DFT results

compound; symmetry; system; theory; result
L12 LaPd3; -; r2SCAN structure; r²SCAN with spin–orbit coupling; "ballistic-limit conductance per cross-sectional area, current crossing the (001) plane 0.355 ×10¹⁵ S/m²; ballistic-limit conductance per cross-sectional area, current crossing the (110) plane 0.394 ×10¹⁵ S/m²; ballistic-limit conductance per cross-sectional area, current crossing the (111) plane 0.419 ×10¹⁵ S/m²"
ZrPtAl; P-62c, no. 190; r2SCAN structure; HSE06; "ballistic-limit conductance per cross-sectional area, current crossing the (0001) plane 0.400 ×10¹⁵ S/m²; ballistic-limit conductance per cross-sectional area, current crossing the (10-10) plane 0.185 ×10¹⁵ S/m²; ballistic-limit conductance per cross-sectional area, current crossing the (11-20) plane 0.189 ×10¹⁵ S/m²; ballistic-limit conductance per cross-sectional area, current crossing the (10-11) plane 0.295 ×10¹⁵ S/m²"
BaNi2Si2; Cmcm; r2SCAN structure, axes b < a < c; r²SCAN with spin–orbit coupling; "ballistic-limit conductance per cross-sectional area, current crossing the (001) plane 0.274 ×10¹⁵ S/m²; ballistic-limit conductance per cross-sectional area, current crossing the (100) plane 0.271 ×10¹⁵ S/m²; ballistic-limit conductance per cross-sectional area, current crossing the (010) plane 0.291 ×10¹⁵ S/m²; ballistic-limit conductance per cross-sectional area, current crossing the (110) plane 0.285 ×10¹⁵ S/m²; ballistic-limit conductance per cross-sectional area, current crossing the (101) plane 0.293 ×10¹⁵ S/m²; ballistic-limit conductance per cross-sectional area, current crossing the (011) plane 0.318 ×10¹⁵ S/m²"
Os3Sn7; Im-3m, no. 229; r2SCAN structure; HSE06; "ballistic-limit conductance per cross-sectional area, current crossing the (001) plane 0.313 ×10¹⁵ S/m²; ballistic-limit conductance per cross-sectional area, current crossing the (110) plane 0.311 ×10¹⁵ S/m²; ballistic-limit conductance per cross-sectional area, current crossing the (111) plane 0.314 ×10¹⁵ S/m²"